Computed values

formula; case; functional; remark; pre-reaction coadsorption energy of the two molecules (negative values indicate binding) [eV]
amorphous SiO2 with 2.1 OSiMe3 and 2.1 OH per nm²; etch step (*O)3Si(OH) + HF(g) + NH3(g) → (*O)3SiF + H2O(g) + NH3(g) (HF replacing OH, with NH3 as the proton's relay), at the Si that starts bonded to O at 1.60, O at 1.61, O at 1.62 and O at 1.65 Å, whose 1.62 Å bond breaks, 1.45 nm² cell; RPBE//r2SCAN+rVV10; "not checked against measurements; a proton is already shared or passed in the adsorbed state; one patch of a glass that a learned potential made; one site of one small amorphous model"; -0.34